Computed values

rhombohedral I₆K₂LaRb (space group #146) / SevenNet-l3i5 (machine-learned potential) / G_Hill: 1.77 GPa / VRH-averaged elastic modulus E: 4.90 GPa / second-order elastic constant C11: 9.85 GPa / second-order elastic constant C12: 6.64 GPa / second-order elastic constant C13: 6.00 GPa / second-order elastic constant C33: 7.25 GPa